Within GAM, hexagonal Y3PtPd2In3(10-10) surface [P-62m] (19.7 Å slab) (remark: doubtful) is found to have an electronic density of states near the Fermi level (within about 0.2 eV) of 0.733 states/eV per atom. Within BEEF-vdW, trigonal SrCaAu2Zn2(11-20) surface [P-3m1] (4.5 Å slab) is found to have an electronic density of states near the Fermi level (within about 0.2 eV) of 0.656 states/eV per atom.